Computed values

Task: estimate the DFT-LDA result for ZrHfPbCaO6 (Cm) (remark: doubtful: the cell and its end members may not have kept one structure).
Answer: ΔE_mix vs. Imm2 CaPbHf2O6 and Imm2 CaPbZr2O6 0.362 meV/atom